We ran r2SCAN on the point defect Agᵢ⁰ in LaYAgZn (P4mm, #99) (32 atoms/cell) and found that its maximum change in position of a host atom is 0.824 Å.
When the point defect Va_{Au}⁰ in Ta₄AuC₂P (P6̄m2, #187) (32 atoms/cell) is calculated with r2SCAN, the maximum change in position of a host atom is 0.059 Å.
When the point defect Hᵢ⁰ in HfIr₆Ga₅ (Immm, #71) (24 atoms/cell) is calculated with r2SCAN, the maximum change in position of a host atom is 0.113 Å.
When the point defect As_{Pd}⁰ (12-fold site) in CaLaPd₅As₂ (P4/mmm, #123) (36 atoms/cell) is calculated with r2SCAN, the maximum change in position of a host atom is 0.624 Å.
We ran r2SCAN on the point defect Oᵢ⁰ in Sc₂PdCu (Fm3̄m, #225) (32 atoms/cell) and found that its maximum change in position of a host atom is 0.442 Å.
When a neutral B interstitial in Mo5Cr3N8 (Pmm2) (32-atom cell) is calculated with r2SCAN, the maximum change in position of a host atom is 0.984 Å.
We ran HSE06 on a neutral Cu interstitial in La2BiFeO6 (R3) (30-atom cell) and found that its maximum change in position of a host atom is 0.435 Å.
When a neutral Rh interstitial in Ba6RhSb2 (P31m) (27-atom cell) is calculated with PBEsol, the maximum change in position of a host atom is 1.276 Å.
When a neutral C interstitial in ZnAl (P4/nmm) (32-atom cell) is calculated with r2SCAN, the maximum change in position of a host atom is 0.235 Å.
When the point defect Nᵢ⁰ in Ti₄N (Cmmm, #65) (30 atoms/cell) is calculated with r2SCAN, the maximum change in position of a host atom is 0.058 Å.
We ran r2SCAN on the point defect Xeᵢ⁰ in BaCo₂Ga₉ (P6/mmm, #191) (24 atoms/cell) and found that its maximum change in position of a host atom is 2.563 Å.
We ran r2SCAN on the point defect Cuᵢ⁰ in K₂Y₄Cu₄Se₉ (C2/m, #12) (38 atoms/cell) and found that its maximum change in position of a host atom is 0.176 Å.
We ran r2SCAN on the point defect Sn_{Rh}⁰ in LaIrRhSnP (P4/nmm, #129) (30 atoms/cell) and found that its maximum change in position of a host atom is 0.294 Å.
When the point defect Nᵢ⁰ in Fe₉PtPdNi (Amm2, #38) (24 atoms/cell) is calculated with PBEsol, the maximum change in position of a host atom is 0.081 Å.
When the point defect Co_{Sb}⁰ (next to 2 Co) in RhCo₃Sb₁₂ (R3̄, #148) (32 atoms/cell) is calculated with r2SCAN, the maximum change in position of a host atom is 0.295 Å.
When the point defect Hᵢ⁰ in Be₁₂Au (I4/mmm, #139) (52 atoms/cell) is calculated with r2SCAN, the maximum change in position of a host atom is 0.412 Å.
When the point defect Hᵢ⁰ in Pd₄AuAl (C2/m, #12) (36 atoms/cell) is calculated with r2SCAN, the maximum change in position of a host atom is 0.088 Å.
When the point defect Fᵢ⁰ in Cs₂MnSe₂ (Ibam, #72) (30 atoms/cell) is calculated with r2SCAN (remark: not the ground state), the maximum change in position of a host atom is 0.731 Å.
When the point defect Krᵢ⁰ in K₇TaAs₄ (Pmn2₁, #31) (24 atoms/cell) is calculated with r2SCAN, the maximum change in position of a host atom is 1.248 Å.
We ran r2SCAN on the point defect Bᵢ⁰ in Ba₃Sr₃AgZn₂ (P31m, #157) (27 atoms/cell) and found that its maximum change in position of a host atom is 1.775 Å.
We ran r2SCAN on the point defect Hᵢ⁰ in K₂RuBr₆ (C2/m, #12) (36 atoms/cell) and found that its maximum change in position of a host atom is 0.438 Å.
When a neutral O interstitial in CuPbAsO4 (P-1) (28-atom cell) is calculated with r2SCAN, the maximum change in position of a host atom is 0.719 Å.
When the point defect Srᵢ⁰ in SrRu₂GeAs (I4mm, #107) (25 atoms/cell) is calculated with r2SCAN, the maximum change in position of a host atom is 0.633 Å.
When the point defect Kᵢ⁰ in KAgSiF₆ (P312, #149) (27 atoms/cell) is calculated with r2SCAN, the maximum change in position of a host atom is 2.205 Å.
We ran PBEsol on the point defect Inᵢ⁰ in In₆NP₃As₂ (Pm, #6) (24 atoms/cell) and found that its maximum change in position of a host atom is 0.911 Å.
We ran r2SCAN on the point defect Geᵢ⁰ in SnGe₁₁ (C222, #21) (24 atoms/cell) and found that its maximum change in position of a host atom is 0.151 Å.
We ran PBEsol on the point defect Va_{Fe}⁰ (next to 9 Fe, 2 Ni and 2 Pt) in Fe₉PtNi₂ (P4/mmm, #123) (24 atoms/cell) and found that its maximum change in position of a host atom is 0.142 Å.
We ran HSE06 on the point defect Va_{O}⁰ (site 1 of 6) in Ta₂NbVO₁₀ (Amm2, #38) (28 atoms/cell) and found that its maximum change in position of a host atom is 0.566 Å.
When a neutral H interstitial in MnB2TiO6 (R-3) (40-atom cell) is calculated with r2SCAN, the maximum change in position of a host atom is 0.251 Å.
When the point defect Osᵢ⁰ in BaOsCoO₆ (P312, #149) (27 atoms/cell) is calculated with r2SCAN, the maximum change in position of a host atom is 0.354 Å.
We ran r2SCAN on the point defect Hᵢ⁰ in ScTi₂Al₄ (I4/mmm, #139) (28 atoms/cell) and found that its maximum change in position of a host atom is 0.072 Å.
When a neutral Cl interstitial in RbLiTeCl6 (P312) (27-atom cell) is calculated with r2SCAN (remark: doubtful: the result may have an error that comes from the set-up or the analysis), the maximum change in position of a host atom is 2.288 Å.